| compound | symmetry | theory | result |
|---|---|---|---|
| SrIrP | P213 | r²SCAN | optical absorption per unit volume of a small spherical particle in water between 400 and 700 nm 15 μm²/μm³; optical absorption per unit volume of a small spherical particle in water between 700 and 1350 nm 6.4 μm²/μm³ |
| MgAgAuIn intermetallic | No. 216 | r²SCAN | real part ε$_1$ of the complex permittivity for 633 nm light -12; imaginary part of the relative permittivity at 633 nm 32 |
| Ba3SrSn2O6 | P-3m1 | r²SCAN | electron band mass 0.65 m_e |
| barium calcium tin oxide (BaCaSn$_2$O$_6$) | No. 26 | HSE06 | theoretical smallest valence-to-conduction band separation at the same k-point 3.37 eV; theoretical SOC-corrected band gap 3.34 eV; theoretical lowest direct bandgap including spin-orbit interaction 3.37 eV |
| PuBa$_2$PoO$_6$ | No. 12 | r²SCAN shifted to the HSE06 gap | refractive index extrapolated to infinite wavelength 2.16; ion-clamped dielectric constant 4.68; index of refraction n for 589 nm light 2.24; long-wavelength birefringence 0.062; birefringence value (Δn) at λ = 589 nm 0.090; photon energy at which the direct absorption coefficient reaches 1 μm⁻¹ 3.20 eV |
| rubidium potassium tungsten oxide (Rb$_2$K$_3$WO$_6$) | No. 12 | r²SCAN | formation energy -1.8 eV/atom |
| WRb$_2$Br$_5$Cl | No. 42 | r²SCAN+U+rVV10 | electron DOS mass m$_{de}$ 2.4 m_e; effective density of states for electrons at T = 300 K 9.1e+19 per cm³; energy difference from the first conduction band to the next with the same spin 1.03 eV; hole effective mass 6.4 m_e; hole density-of-states effective mass 8.4 m_e; N$_V$ (300 K) 6.2e+20 per cm³ |
| Pd4Au3Zn2 | C2/m | r²SCAN | elastic tensor component C$_{11}$ 215 GPa; elastic tensor component C$_{12}$ 155 GPa; elastic tensor component C$_{13}$ 122 GPa; elastic tensor component C$_{22}$ 180 GPa; elastic tensor component C$_{23}$ 154 GPa; elastic tensor component C$_{33}$ 193 GPa |
| C$_9$H$_8$F$_7$NSi | No. 2 | r²SCAN+rVV10 | electric field gradient V$_{zz}$ at N -11.7 ×10²¹ V/m²; EFG asymmetry parameter η at the N site 0.12; magnitude of the N quadrupole coupling constant 5.78 MHz; highest pure quadrupole resonance frequency of nitrogen 4.52 MHz; electric field gradient V$_{zz}$ at Si -5.90 ×10²¹ V/m²; EFG asymmetry parameter η at the Si site 0.60 |
| C$_{17}$H$_{13}$NOS$_2$ | No. 2 | r²SCAN+rVV10 | effective electron mass at 5° to the [1$\bar{1}$0] direction 1.2 m_e; m$_e$* at 25° from a 17 m_e; m$_e$* at 10° from the ab-plane normal 36 m_e |
| lanthanum magnesium telluride (La$_6$Mg$_{23}$Te) | No. 225 | r²SCAN | electric field gradient V$_{zz}$ at La 2.63 ×10²¹ V/m²; EFG asymmetry parameter η at the La site 0.00; magnitude of the La quadrupole coupling constant 13.1 MHz; highest pure quadrupole resonance frequency of lanthanum 2.81 MHz; electric field gradient V$_{zz}$ at Te 0.00 ×10²¹ V/m² |
| B2 NiTi | No. 221 | r²SCAN | N_3d(E$_F$) of Ti in states/(eV·Ti atom) 1.49; N_3d(E$_F$) of Ni in states/(eV·Ni atom) 0.69 |
| CdSe | I4/m | r²SCAN+rVV10 shifted to the HSE06 gap | theoretical excess of the optical onset over the energy gap 0.10 eV; photon energy at which the direct absorption coefficient reaches 10 μm⁻¹ 2.90 eV; coefficient of direct absorption for 589 nm light 2.6 per μm; ideal solar cell efficiency η (thickness L = 0.5 μm, direct absorption) 25.0 % |
| barium nickel oxide (Ba$_6$Ni$_5$O$_{15}$) | No. 155 | r²SCAN+U | average Bader volume of Ba 22.6 Å³; average Bader volume of Ni 7.6 Å³; average Bader volume of O 12.6 Å³ |
| thallium yttrium scandium telluride (Tl$_3$YSc$_2$Te$_6$) | No. 12 | r²SCAN+rVV10 | electron band mass 0.89 m_e |
| zinc molybdenum oxide (ZnMoO$_4$) | No. 14 | r²SCAN | electron DOS mass m$_{de}$ 4.2 m_e; effective density of states for electrons at T = 300 K 2.2e+20 per cm³; splitting between the lowest and second-lowest conduction bands 0.23 eV; hole effective mass 2.6 m_e; hole density-of-states effective mass 4.1 m_e; N$_V$ (300 K) 2.1e+20 per cm³ |